* InS4Se4Ta4 in F-43m, (001) face, 5.2 Å film: GGA-PBEsol work function Φ 4.45 eV
* hR6-CaSi2, (11-20) face, 5.8 Å film: r²SCAN D(E) averaged from about 0.2 eV below to about 0.2 eV above EF 0.460 states/eV per atom
* LaNiSiSn in Cmcm: MACE-MPA-0 (machine-learned potential) incompressibility 80 GPa
* AgLa3S7Sn in P63, P_S defect (site 2 of 3), 1 in 14: r²SCAN+D3(BJ) total magnetic moment per cell 1 Bohr magnetons, maximum spin magnetic moment on a single atom 0.440 Bohr magnetons
* Al2CuIr in Fm-3m, Ga_Al defect, 1 in 16: r²SCAN energy of substitution 0.87 eV
* Al2N4ScY in R3m: HISS me* 0.37 mₑ
* Bi3Mn2 in R-3c, (10-11) face, 8.5 Å film: r²SCAN average nearest-neighbor distance 2.790 Å, height difference between the highest and lowest nuclei in the film 7.642 Å, minimum atomic pair distance r_min 2.736 Å
* Nb3Mo in Fm-3m, Mn substituting for Mo, 1 in 8: r²SCAN D(E) averaged from about 0.4 eV below to about 0.4 eV above EF 1.046 states/eV per atom
* Co4FeTa in F-43m: HSE12s (remark: doubtful: the cell isn't fully relaxed) D(E) averaged from about 0.4 eV below to about 0.4 eV above EF 0.732 states/eV per atom, spin polarization P close to the Fermi level -54.48 %, maximum spin magnetic moment on a single atom 3.418 Bohr magnetons
* Cu2YZn in Pnma, (100) face, 3.4 Å film: MVS (remark: doubtful) D(E) averaged from about 0.2 eV below to about 0.2 eV above EF 0.608 states/eV per atom
* Ru2Pt3 in R-3m, (10-11) surface, 7.0 Å film: optB88-vdW (remark: doubtful: it includes the strain energy of another functional's geometry) surface energy per unit area 2.52 J/m2
* Ag7In3 in C2/m, (110) face, 8.1 Å film: GGA-PBEsol work function Φ 4.34 eV
* ordered Hg0.2Zn0.8Se0.4Te0.6 in R3m, (11-20) face, 6.3 Å film: MACE-MPA-0 (machine-learned potential) surface energy per unit area 0.16 J/m2
* Cu5U in F-43m: BEEF-vdW D(E) averaged from about 0.4 eV below to about 0.4 eV above EF 2.346 states/eV per atom
* KO3I in P21/m, (010) surface, 9.6 Å film: HSE06@PBE theoretical Eg^dir 4.631 eV [experimental value: bulk KO3I (P1): optical gap = 4.02 eV (single crystal, 298 K, optical absorption edge)]
* BiLaNi in F-43m, (110) face, 7.0 Å film: BLYP surface energy per unit area 0.64 J/m2
* As4Ca2CuMn2Ni in I212121: GGA-PBEsol volume per atom 17.1 Å^3/atom
* ordered In0.5Al0.5P0.5Sb0.5 in Cc, (010) face, 8.5 Å film: GGA-PBEsol CBM depth below vacuum 4.05 eV
* GaMg3 in Cmcm: PET-OMat-S (machine-learned potential) formation energy from the elements -0.10 eV atom⁻¹
* Cd3S2Te in Fdd2, (010) face, 12.8 Å film: HISS+SOC ionization potential (IP) 6.39 eV
* Ag5Cu4 in Fmm2: HSE12 D(E) averaged from about 0.2 eV below to about 0.2 eV above EF 0.200 states/eV per atom
* CMo2 in P-31m: r²SCAN+SOC D(E) averaged from about 0.4 eV below to about 0.4 eV above EF 0.632 states/eV per atom
* MnPd14W in P4/mmm, W_Pd[0] defect (site 4 of 5), 32-atom cell, from the pure elements: HSE (remark: doubtful: it includes the strain energy of another functional's geometry) formation enthalpy 0.58 eV
* TaNb2Rh3 in P4/mmm, Hf substituting for Ta, 1 in 4: MACE-MPA-0 (machine-learned potential) energy of substitution -0.27 eV